Calculated properties

Task: estimate the r2SCAN result for an O vacancy whose neighbors include 2 N in place of 2 O, near the interface of a-La2O3 on a-SiO2 (1.8 Å into the amorphous La2O3 from interface 1) (remark: one site in one model; a metastable level in HSE06; involves a charge at which two N have bonded as N2 or its anion; the defect moves or rebonds away from this site; includes a wider rearrangement of the stack; the same calculation in HSE06 missed its lab check).
Answer: ε(+1/0) − E_VBM, a-La2O3 1.81 eV